Simulation summary

compound	symmetry	method	remark	ΔE_mix vs. I4/mmm Pb₂SnSSe₂ and I4/mmm Pb₂SnSTe₂ [meV atom⁻¹]
Pb2 S1 Se1 Sn1 Te1	Cmcm	PBEsol	doubtful: the cell and its end members may not have kept one structure	14.69